Simulation summary

GeS (Cmcm) by HSE06 => theoretical energy band gap 0.71 eV; vs measured: GeS (phase not stated): band gap 1.65 eV (direct)
Ca4RhV3O12 (P-1) by r2SCAN+U => theoretical energy band gap 0.30 eV
Au2SnGe (Pmmn) by r2SCAN => theoretical energy band gap 0.00 eV
Cu4Re6Te3S8 (R-3c) by an optimally tuned hybrid with spin-orbit coupling => theoretical energy band gap 1.51 eV